Al₂O₃ (amorphous) on MoS₂ (monolayer), mean line of the regular Al atoms inside the amorphous Al2O3 in a stack by HSE06 ΔSCF on HSE06+D3(BJ) geometries (remark: one small model of the interface) => core-level Al 2p binding energy (from the valence band maximum of monolayer MoS2, calibrated to one measured line) 72.83 eV
amorphous HfO₂ layer between (001)-oriented Ti₃AlC electrodes, Al atom (bonded to 8 Ti at 2.75 to 3.11 Å and 2 Hf at 3.01 to 3.22 Å; in the electrode's outer plane) in a stack by PBEsol ΔSCF on r2SCAN geometries (remark: atoms' shifts narrowly missed their lab check; one small model of the interface; the stack's own moments are left out) => binding energy of the aluminum 2p core level from the Fermi energy, calibrated using one experimental line 72.28 eV
a-Al₂O₃ between two W(110) contacts (6.2 extra O/nm²), Al atom (bonded to 3 O at 1.76 to 1.79 Å and 1 W at 2.81 Å; 3.3 Å from the defect's centre; 2.6 Å into the amorphous Al2O3 from the electrode's outer plane) at Cl on O's site (1.8 Å into the amorphous Al2O3 from the electrode's outer plane) in a stack by r2SCAN ΔSCF (remark: atoms' shifts narrowly missed their lab check; one small model of the interface; the stack has a lower, rebuilt form; includes a wider rearrangement of the stack; atoms move off their sites; the oxide's binding energies are probably too high) => binding energy of the aluminum 2p core level from the Fermi energy, calibrated using one experimental line 73.48 eV
Pt(111)/a-Al₂O₃/Pt(111), Al atom (bonded to 3 O at 1.74 to 1.83 Å and 1 Pt at 2.46 Å; 2.3 Å into the amorphous Al2O3 from the electrode's outer plane) in a stack by LAK ΔSCF on r2SCAN geometries (remark: atoms' shifts narrowly missed their lab check; one small model of the interface; the oxide's binding energies are probably too high) => binding energy of the aluminum 2p core level from the Fermi energy, calibrated using one experimental line 73.41 eV
amorphous Al2O3 between TiN(001) electrodes, Al atom (bonded to 4 O at 1.86 to 1.99 Å and 1 N at 1.92 Å; 2.1 Å into the amorphous Al2O3 from the electrode's outer plane) in a stack by r2SCAN ΔSCF (remark: atoms' shifts narrowly missed their lab check; one small model of the interface; the stack has a lower, rebuilt form; the oxide's binding energies are probably too high) => binding energy of the aluminum 2p core level from the Fermi energy, calibrated using one experimental line 75.90 eV
a-Al₂O₃ on a-InGa₃Zn₂O₈, mean line of the regular Al atoms inside the amorphous Al2O3 in a stack by HSE06 ΔSCF (remark: one small model of the interface) => XPS binding energy of Al 2p from the valence-band edge of amorphous InGa₃Zn₂O₈, with single-line calibration to experiment 71.70 eV
orthorhombic Hf0.5Zr0.5O2 between TiN(111) electrodes with 5.6 more O per nm², added Al atom (bonded to 3 O at 1.93 to 2.14 Å and 3 N at 2.00 to 2.04 Å; in the electrode's outer plane that the polarization points towards) at Al on Ti's site (in the electrode's outer plane that the polarization points towards) in a stack by r2SCAN ΔSCF (remark: atoms' shifts narrowly missed their lab check; one small model of the interface; the oxide has a head-to-head domain wall; the oxide's binding energies are probably too high) => binding energy of the aluminum 2p core level from the Fermi energy, calibrated using one experimental line 75.47 eV
Ru(0001)/a-Al₂O₃/Ru(0001), Al atom (bonded to 4 O at 1.74 to 1.90 Å and 1 Ru at 3.08 Å; 2.4 Å into the amorphous Al2O3 from the electrode's outer plane) in a stack by LAK ΔSCF on r2SCAN geometries (remark: atoms' shifts narrowly missed their lab check; one small model of the interface; the stack has a lower, rebuilt form; the oxide's binding energies are probably too high) => binding energy of the aluminum 2p core level from the Fermi energy, calibrated using one experimental line 74.05 eV
Al₂O₃/GaAs(001) stack (Ga-terminated substrate), mean line of the regular Al atoms inside the amorphous Al2O3 in a stack by PBEsol ΔSCF on HSE06 geometries (remark: one small model of the interface) => energy separation between the Al 2p core level and the GaAs VBM, after calibration to one experimental XPS peak 75.04 eV
TaN(001)/a-Al₂O₃/TaN(001) stack with 4.8 extra O atoms per nm², Al atom (bonded to 5 O at 1.74 to 2.14 Å; 5.4 Å into the amorphous Al2O3 from the electrode's outer plane) in a stack by r2SCAN ΔSCF (remark: atoms' shifts narrowly missed their lab check; one small model of the interface; the stack has a lower, rebuilt form; the oxide's binding energies are probably too high) => binding energy of the aluminum 2p core level from the Fermi energy, calibrated using one experimental line 76.04 eV
coherently strained Al₀.₂₅Ga₀.₇₅N on GaN(0001), mean line of the regular Al atoms inside the Al0.25Ga0.75N in a stack by HSE06 ΔSCF (remark: one small model of the interface; the alloy is an ordered stand-in) => energy separation between the Al 2p core level and the GaN VBM, after calibration to one experimental XPS peak 71.57 eV
Al₂O₃ film on (0001)-oriented 4H-SiC, mean line of the regular Al atoms inside the amorphous Al2O3 in a stack by PBEsol ΔSCF on HSE06 geometries (remark: one small model of the interface) => aluminum 2p photoelectron binding energy Eb below the 4H-SiC valence-band top, calibrated to one experimental reference line 74.61 eV
a-Al₂O₃ between two Mo(110) contacts (6.2 extra O/nm²), Al atom (bonded to 6 O at 1.88 to 2.02 Å; 3.0 Å into the amorphous Al2O3 from the electrode's outer plane) in a stack by r2SCAN ΔSCF (remark: atoms' shifts narrowly missed their lab check; one small model of the interface; the stack has a lower, rebuilt form; the oxide's binding energies are probably too high) => binding energy of the aluminum 2p core level from the Fermi energy, calibrated using one experimental line 75.29 eV
orthorhombic Hf₀.₅Zr₀.₅O₂ MIM structure (W(001) electrodes, O excess of 6.0 atoms/nm²), added Al atom (bonded to 4 O at 1.80 to 1.85 Å; 3.1 Å into the orthorhombic Hf0.5Zr0.5O2 from the electrode's outer plane that the polarization points towards) at Al on Zr's site (3.1 Å into the orthorhombic Hf0.5Zr0.5O2 from the electrode's outer plane that the polarization points towards) in a stack by LAK ΔSCF on r2SCAN geometries (remark: atoms' shifts narrowly missed their lab check; one small model of the interface; the stack has a lower, rebuilt form; the oxide's binding energies are probably too high) => binding energy of the aluminum 2p core level from the Fermi energy, calibrated using one experimental line 74.74 eV
Al-doped HfO₂/SiO₂ gate stack on Si(001), Al atom (bonded to 4 O at 1.70 to 1.85 Å; 0.6 Å into the amorphous HfO2 from the SiO2/HfO2 interface nearest the channel's upper face) in a stack by PBEsol ΔSCF on HSE06 geometries (remark: atoms' shifts narrowly missed their lab check; one small model of the interface; a final state kept from drawing electrons into an empty level) => Al 2p binding energy relative to the Si valence band maximum, calibrated to one experimental peak 75.61 eV
o-Hf₀.₅Zr₀.₅O₂(100)/a-Al₂O₃ heterostructure, mean line of the regular Al atoms inside the amorphous Al2O3 in a stack by HSE06 ΔSCF (remark: one small model of the interface; the alloy is an ordered stand-in) => core-level Al 2p binding energy (from the valence band maximum of orthorhombic Hf0.5Zr0.5O2, calibrated to one measured line) 71.52 eV
Al₂O₃/Al₀.₂₅Ga₀.₇₅N(0001) stack, mean line of the regular Al atoms inside the Al0.25Ga0.75N in a stack by HSE06 ΔSCF (remark: one small model of the interface; the glass has partly ordered) => energy separation between the Al 2p core level and the Al₀.₂₅Ga₀.₇₅N VBM, after calibration to one experimental XPS peak 71.44 eV
amorphous HfO2 between TiN(001) electrodes, added Al atom (bonded to 1 O at 1.86 Å and 4 N at 1.99 to 2.15 Å; 0.3 Å outside the electrode's outer plane) at Al on Ti's site (0.3 Å outside the electrode's outer plane) in a stack by r2SCAN ΔSCF (remark: atoms' shifts narrowly missed their lab check; one small model of the interface; the stack has a lower, rebuilt form; the oxide's binding energies are probably too high) => binding energy of the aluminum 2p core level from the Fermi energy, calibrated using one experimental line 74.87 eV
Al₂O₃/cation-terminated In₀.₅Ga₀.₅As(001), mean line of the regular Al atoms inside the amorphous Al2O3 in a stack by PBEsol ΔSCF on HSE06 geometries (remark: one small model of the interface; the alloy is an ordered stand-in) => energy separation between the Al 2p core level and the In₀.₅Ga₀.₅As VBM, after calibration to one experimental XPS peak 74.39 eV
SnO(001) with an amorphous Al₂O₃ overlayer, mean line of the regular Al atoms inside the amorphous Al2O3 in a stack by HSE06 ΔSCF on HSE06+D3(BJ) geometries (remark: one small model of the interface) => energy separation between the Al 2p core level and the SnO VBM, after calibration to one experimental XPS peak 75.21 eV
Si3N4 on the polar faces of Al0.25Ga0.75N, mean line of the regular Al atoms inside the Al0.25Ga0.75N in a stack by r2SCAN ΔSCF on HSE06 geometries (remark: one small model of the interface) => energy separation between the Al 2p core level and the Al₀.₂₅Ga₀.₇₅N VBM, after calibration to one experimental XPS peak 71.99 eV